Simulation summary

At the DFT-r2SCAN level, Ru4Ir4Ni (I4/mmm) shows a near-Fermi-level density of states (DOS, window half-width ≈ 0.2 eV) of 0.839 states/eV per atom.